Computed values

- Zr3Fe2Cu (No. 123): LDA (remark: doubtful: it includes the strain energy of another functional's geometry) E_form -0.16 eV/atom
- V2Pd (No. 227), Co_Pd, 1 in 8: r2SCAN a 6.872 Å, mean dopant-site bond length (CN = 16) 2.857 Å, relative change in volume per atom -0.826 %
- ordered Hf0.8Ti0.2S0.2Se1.8 (No. 8), 2D sheet, 1 layer: PET-OMAD-S+D3(BJ) (machine-learned potential) E_form -1.13 eV/atom
- thortveitite-type scandium pyrosilicate: PBEsol calculated VBM–CBM gap 4.39 eV
- MnFe4 (I4/mmm), (001) surface, 14.0 Å film: PBEsol DOS near E_F (about ±0.2 eV) 1.304 states/eV per atom, spin polarisation of the electronic states near the Fermi level 14.26 %, largest local spin magnetic moment μ_spin 2.862 Bohr magnetons
- tantalum diarsenide, thin film exposing the (101) face, about 10 Å thick, with Ge for the outermost As: N12 vacuum work function 4.30 eV
- Hf3Co2Zn3 (No. 157), V_Zn⁰, 24-atom cell, from the pure elements: HSE06 (remark: doubtful: it includes the strain energy of another functional's geometry) defect formation energy 1.66 eV
- mercuric cyanamide (No. 14), As_N (3-fold site), 1 in 16: r²SCAN+rVV10 (remark: doubtful: the cell isn't fully relaxed) substitution energy 0.45 eV
- Hf2CuGe (No. 11): r2SCAN E_form -0.51 eV/atom
- CaNi4Ge6 (No. 121), (001) surface, 8.7 Å film: HSE06 DOS near E_F (about ±0.2 eV) 0.287 states/eV per atom
- Fe3AlGe (No. 166), (10-11) surface, 12.6 Å film: r2SCAN DOS near E_F (about ±0.2 eV) 0.517 states/eV per atom, spin polarisation of the electronic states near the Fermi level -19.47 %, largest local spin magnetic moment μ_spin 2.739 Bohr magnetons
- Sc2HfIn3 (No. 123), (101) surface, 9.2 Å film: r²SCAN+D3(BJ)-ATM vacuum work function 3.62 eV
- α-quartz germanium(IV) oxide (No. 152), (10-11) surface, 3.4 Å film: AM05 (remark: doubtful: it includes the strain energy of another functional's geometry) surface energy per unit area 1.12 J/m^2
- CrPt5As (No. 123), V_Pt⁰ (12-fold site), 28-atom cell: PBEsol DOS near E_F (about ±0.4 eV) 0.786 states/eV per atom, spin polarisation of the electronic states near the Fermi level 62.52 %, M_tot per cell 12.13 Bohr magnetons, largest local spin magnetic moment μ_spin 2.815 Bohr magnetons
- Ruddlesden-Popper Ba2ZrO4 (I4/mmm), (100) surface, 10.4 Å film: WC (remark: doubtful: it includes the strain energy of another functional's geometry) surface energy per unit area 1.01 J/m^2
- orthorhombic iron tetraboride, Cr_Fe, 1 in 8: LDA DOS near E_F (about ±0.4 eV) 0.355 states/eV per atom
- La2Ni2Ga (C2/c): r²SCAN+rVV10 cell volume per atom 20.1 A^3/atom
- ZnSiSbAs (No. 24): PBEsol+U average electron effective mass 0.06 m_0
- Ti2MoGe2Si4, (001) film, about 13 Å thick (on the ordered crystal's own axes), with Sn for the outermost Si: HSEsol net magnetization 0.18 μB/atom
- KHS (Cmcm), Sb substituting for S, 1 in 8: HSE12s calculated largest energy gap near the Fermi level 1.730 eV, calculated energy gap between occupied and unoccupied states 1.006 eV, M_tot per cell 1 Bohr magnetons, largest local spin magnetic moment μ_spin 0.535 Bohr magnetons
- AlB2P3 (No. 156): HSE06 calculated largest energy gap near the Fermi level 0.721 eV, calculated energy gap between occupied and unoccupied states 0.721 eV
- Bi7SbS12 (No. 6): HSE06+D3 mixing energy relative to Sb2S3 and Bi2S3 in the Pnma structure 1.917 meV per atom
- RuPdGeSi (No. 31), (100) surface, 9.4 Å film: BLYP vacuum work function 4.17 eV
- La4Co2Sn5 (No. 12): r2SCAN crystallographic density D_x 7.347 g/cm3, mean nearest-neighbour (NN) spacing 2.835 Å, a 14.22 Å, lattice constant b 4.632 Å, lattice constant c 11.06 Å, angle between the a and c axes of the conventional cell 128.1 °
- LiTaCoAl (No. 216): r2SCAN a 5.901 Å, crystallographic density D_x 8.849 g/cm3, mean nearest-neighbour (NN) spacing 2.555 Å, minimum interatomic distance 2.555 Å
- PdV2S2Se4 (No. 12), Pd_S⁰, 27-atom cell, from the pure elements: PET-OMat-S (machine-learned potential) (remark: doubtful: it includes the strain energy of another functional's geometry) defect formation energy 1.50 eV
- Ga4BP4Sb, (11-20) film, about 8 Å thick (on the ordered crystal's own axes): WC ionization energy 4.75 eV
- sodium yttrium diphosphate (No. 4): LDA calculated largest energy gap near the Fermi level 5.168 eV, calculated energy gap between occupied and unoccupied states 5.168 eV
- HfTiSnS6 (No. 8), 2D sheet, 1 layer: r2SCAN hole conductivity effective mass (directional harmonic mean) 0.398 m_0
- YCu4Ga (No. 65), Zn_Ga, 1 in 6: PBEsol substitution energy 0.49 eV
- In5Ga2P3Sb4 (No. 8), Si_In (site 3 of 5), 1 in 15: LDA (remark: doubtful: it includes the strain energy of another functional's geometry) substitution energy 0.66 eV
- Ni4AuAl3 (No. 123), Zn_Al (site 1 of 3), 1 in 12: r²SCAN+SOC DOS near E_F (about ±0.4 eV) 0.459 states/eV per atom